Calculations on NaTa3O8 (Pmmn, No. 59) with GGA-PBEsol (remark: without LO-TO splitting) yield a highest optical phonon frequency at Γ of 991 cm⁻¹.